First-principles data

zinc blende CdS
functional: r2SCAN
remark: doubtful: it includes the strain energy of another functional's geometry
relative energy E_rel vs. the R3m (form 1) polymorph: 1.39 meV atom⁻¹

4H-ZnS [P63mc], started as P63mc
functional: PET-OMAD-S (machine-learned potential)
relative energy E_rel vs. the R3m (form 1) polymorph: 0.39 meV atom⁻¹